Simulation summary

PBEsol gives MgLa$_{2}$Cu$_{3}$Al$_{4}$ (P$\bar{4}$m2) a V/N of 19.4 Å3/atom.

SevenNet-l3i5 (machine-learned potential) predicts that WFe2Pt (I-4m2) has a V/N of 13.6 Å3/atom.

PBEsol predicts that AgFe$_{2}$SbTe$_{4}$ (Ama2) (remark: not the ground state) has a V/N of 28.8 Å3/atom.

PBEsol gives Cd$_{3}$Be$_{2}$Se$_{4}$Te (R3m) a V/N of 24.5 Å3/atom.